Computed values

We ran r2SCAN+SOC on the (110) surface of Heusler ScPd2Sn [Fm-3m] (11.5 Å film) and found that its E$_{surf}$ is 1.20 J m-2.

When the AgCuAl$_4$(11$\bar{2}$0) surface [P3m1] (8.5 Å film) is calculated with HSE (remark: doubtful: it includes the strain energy of another functional's geometry), the E$_{surf}$ is 1.04 J m-2.

When the (11-20) surface of ZrNb3Al2C2 [P3m1] (6.3 Å film) is calculated with r2SCAN+rVV10, the E$_{surf}$ is 2.70 J m-2.

When the (110) surface of BeSiSb2 [I-42d] (12.3 Å film) is calculated with GGA-PBEsol, the E$_{surf}$ is 0.85 J m-2.

When the Ba$_4$N$_2$HBr(11$\bar{2}$0) surface [R$\bar{3}$m] (6.0 Å film) is calculated with r²SCAN, the E$_{surf}$ is 0.59 J m-2.

When the Mg$_3$Pd$_3$Ga$_2$(001) surface [Cmcm] (19.6 Å film) is calculated with GGA-PBEsol, the E$_{surf}$ is 1.17 J m-2.

We ran r²SCAN on the ScZr$_4$Co$_5$(101) surface [P4/mmm] (9.2 Å film) and found that its E$_{surf}$ is 2.32 J m-2.

When the Mg$_2$AuAg(110) surface [Fm$\bar{3}$m] (11.5 Å film) is calculated with HSEsol (remark: doubtful: it includes the strain energy of another functional's geometry), the E$_{surf}$ is 1.02 J m-2.

When the AgSnBi(11$\bar{2}$0) surface [R$\bar{3}$m] (9.0 Å film) is calculated with HSE (remark: doubtful: it includes the strain energy of another functional's geometry), the E$_{surf}$ is 0.53 J m-2.

When the Ti$_6$Sn$_2$O(0001) surface [P$\bar{3}$m1] (9.4 Å film) is calculated with SevenNet-l3i5 (machine-learned potential), the E$_{surf}$ is 1.22 J m-2.

When the monoclinic NaSbS$_2$(001) surface [C2/c] (5.7 Å film) is calculated with PBEsol+D3 (remark: doubtful: it includes the strain energy of another functional's geometry), the E$_{surf}$ is 0.40 J m-2.

When the (010) surface of CeRuSn [C2/m] (4.8 Å film) is calculated with GGA-PBEsol, the E$_{surf}$ is 1.22 J m-2.

When the Rh$_2$Pd$_{13}$(010) surface [P$\bar{1}$] (11.6 Å film) is calculated with HSE (remark: doubtful: it includes the strain energy of another functional's geometry), the E$_{surf}$ is 1.68 J m-2.

When the NbCoAl(100) surface [Pnma] (12.1 Å film) is calculated with r²SCAN (remark: doubtful: the cell's symmetry or starting geometry may have kept it from a lower structure), the E$_{surf}$ is 2.54 J m-2.

We ran GGA-PBEsol on the (001) surface of Ti2NbCo3 [Imma] (17.6 Å film) and found that its E$_{surf}$ is 2.52 J m-2.

We ran HSE on the perovskite InCrO$_3$(100) surface (8.0 Å film) (remark: not the ground state) and found that its E$_{surf}$ is 1.61 J m-2.

We ran PET-OMat-S+D3(BJ) (machine-learned potential) on the CsLaTe$_2$(11$\bar{2}$0) surface [R$\bar{3}$m] (9.4 Å film) and found that its E$_{surf}$ is 0.50 J m-2.

We ran GGA-PBEsol on the Y$_2$ZrSb$_3$(110) surface [I4/mmm] (12.0 Å film) and found that its E$_{surf}$ is 0.58 J m-2.

When the (001) surface of Fe4B3 [C2/c] (3.7 Å film) is calculated with SevenNet-l3i5 (machine-learned potential), the E$_{surf}$ is 3.24 J m-2.

When the ScTe(11$\bar{2}$0) surface [P6$_3$/mmc] (4.1 Å film) is calculated with HISS (remark: doubtful: it includes the strain energy of another functional's geometry), the E$_{surf}$ is 0.40 J m-2.

We ran HSE on the (110) surface of Sr5CaZn4 [P4/mmm] (8.2 Å film) (remark: doubtful: it includes the strain energy of another functional's geometry) and found that its E$_{surf}$ is 0.51 J m-2.

We ran r2SCAN+D3(BJ)-ATM on the CdTiTeO$_6$(11$\bar{2}$0) surface [P312] (10.3 Å film) and found that its E$_{surf}$ is 1.37 J m-2.

We ran GGA-PBEsol on the La$_3$AuAl$_3$Si$_2$(10$\bar{1}$0) surface [P$\bar{6}$2m] (6.2 Å film) and found that its E$_{surf}$ is 1.09 J m-2.

When the (11-20) surface of Y3C2 [R-3m] (3.6 Å film) is calculated with SevenNet-l3i5 (machine-learned potential), the E$_{surf}$ is 1.17 J m-2.

We ran DFT-LDA on the CaAs$_2$(001) surface [Pnma] (10.4 Å film) (remark: doubtful: it includes the strain energy of another functional's geometry) and found that its E$_{surf}$ is 0.82 J m-2.

We ran HSE on the (100) surface of LaFeCN [P4/nmm] (5.4 Å film) (remark: doubtful: it includes the strain energy of another functional's geometry) and found that its E$_{surf}$ is 0.63 J m-2.

When the (100) surface of CaMgGa2Al [I-4m2] (4.2 Å film) is calculated with MS0 (remark: doubtful: it includes the strain energy of another functional's geometry), the E$_{surf}$ is 0.94 J m-2.

When the InAl$_2$P$_2$Sb(100) surface [I$\bar{4}$m2] (8.2 Å film) is calculated with mBEEF, the E$_{surf}$ is 0.70 J m-2.

When the (001) surface of La2GaN3 [C2/c] (17.8 Å film) is calculated with PET-OMat-S (machine-learned potential), the E$_{surf}$ is 1.13 J m-2.

When the Y$_3$AlSe$_2$(001) surface [Immm] (12.7 Å film) is calculated with DFT-LDA, the E$_{surf}$ is 1.27 J m-2.

When the VNb$_2$TaO$_8$(010) surface [Imm2] (10.2 Å film) is calculated with MACE-MPA-0 (machine-learned potential) (remark: not the ground state), the E$_{surf}$ is 0.50 J m-2.

We ran vdW-DF-cx on the (0001) surface of Ba3RhC3N3 [P63/m] (8.6 Å film) (remark: doubtful: it includes the strain energy of another functional's geometry) and found that its E$_{surf}$ is 0.79 J m-2.